Computed values

When Pb3Cd3Se2STe3 (space group Cm) is calculated with DFT (PBE) (remark: doubtful: the gap is so narrow that the bands may be inverted), the average electron effective mass is 0.18 m0. We ran PET-OMat-S (machine-learned potential) on a neutral Al vacancy in zinc-blende aluminum phosphide (54-atom cell, P-rich) and found that its formation energy E_f is 3.86 eV.